{"compound": "(11-23)-oriented Ca3(AsO4)2 surface", "space_group": "R-3m", "method": "r2SCAN+rVV10", "surface formation energy [J m-2]": 0.9}
{"compound": "(0 0 1)-oriented Hf2Ni surface", "space_group": "I4/mcm", "system": "non-spin-polarized", "method": "DFT-r2SCAN", "surface formation energy [J m-2]": 2.2}
{"compound": "(0001)-oriented CaZn2N2 surface", "space_group": "P-3m1", "method": "DFT-r2SCAN", "surface formation energy [J m-2]": 0.9}
{"compound": "Mn3Se2S4", "space_group": "P21/c", "system": "(100) surface", "method": "DFT-r2SCAN", "surface formation energy [J m-2]": 0.3}